DFT results

In4HfCs4SiP8 (I222) by r²SCAN+rVV10 -> K0 31 GPa
MgSrSbI (P3m1) by r2SCAN -> K0 31 GPa
Pb3CsO6 (Cmcm) by r2SCAN -> K0 38 GPa
Pt4Mn (P2/m) by r2SCAN -> K0 233 GPa
Al6LiSb6I (Pmn21) by r²SCAN+rVV10 -> K0 45 GPa
Cd2NbTi2N2 (R3m) by r2SCAN -> K0 144 GPa
PdSb18Te9 (P2/m) by r²SCAN+rVV10 -> K0 37 GPa
Co2Ni3O6 (C2/m) by r²SCAN+U -> K0 180 GPa
BiNiLi (F-43m) by r²SCAN+rVV10 -> K0 71 GPa
CrMn2CuO6 (C2/m) by r²SCAN+U -> K0 91 GPa
Fe5Mg3Na2O10 (P-1) by r²SCAN+U+rVV10 -> K0 156 GPa
Be5Pd2Rh4 (I4/mmm) by r2SCAN -> K0 213 GPa